Computed values

PBEsol + Landauer transport predicts that Al at the (20-21)[1-210] symmetric tilt grain boundary in hcp Ru (substituting for Ru, 4.18 solute atoms per nm²) (remark: the same calculation in r2SCAN missed its lab check on pure metals' clean boundaries; may not be converged) has a ΔRA relative to the clean boundary of 0.274 fΩ m², a resistance-area product of 0.746 fΩ m², a mean probability of electron backscattering at the interface of 52.7 % and a conductance per area from the Landauer formula of 0.7066 ×10¹⁵ S/m².

r2SCAN + Landauer transport predicts that O_i in bcc Mo at the asymmetric Σ75 GB (3 4̄ 0)/(2 1̄1 10), 52.2° (site at rank 73 of 142 in descending stability according to a machine-learned interatomic potential, solute atoms per area 0.67 nm⁻²) (remark: this method missed its lab check on pure metals' clean boundaries) has a ΔRA relative to the clean boundary of 0.052 fΩ m², a resistance-area product of 0.997 fΩ m², a mean electron reflection probability for incidence from the (3 4̄ 0) grain of 54.3 %, a mean electron reflection probability for incidence from the (2 1̄1 10) grain of 53.6 % and a conductance per area from the Landauer formula of 0.5418 ×10¹⁵ S/m².

PBEsol + Landauer transport predicts that Ag at the Σ7 (111) twist grain boundary in fcc Cu (replacing Cu, 0.86 solute atoms per nm²) (remark: the same calculation in r2SCAN missed its lab check on pure metals' clean boundaries; the solute changed the boundary's structure; may not be converged) has a ΔRA relative to the clean boundary of 0.002 fΩ m², a resistance-area product of 0.108 fΩ m², a mean probability of electron backscattering at the interface of 10.7 % and a conductance per area from the Landauer formula of 0.9950 ×10¹⁵ S/m².